Calculated properties

At the HSE06 level, In3N2As (space group P3m1) shows a lowest optical phonon frequency at Γ (imaginary shown as negative) of 44.92 cm⁻¹.

According to r²SCAN+D3(BJ)-ATM, La2YScO6 (space group P-6m2) has a mean atomic volume of 19.6 A^3/atom.